Task: estimate the the study of adsorption in BEEF-vdW (on RPBE's structures) result for the (1 1 2) surface plane of ScAu2In in No. 63 (slab: large).
Answer: BEEF-vdW error estimate for E_ads(H) 0.06 eV, BEEF-vdW error estimate for E_ads(S) 0.14 eV and BEEF-vdW ensemble uncertainty in the adsorption energy difference between H and S 0.15 eV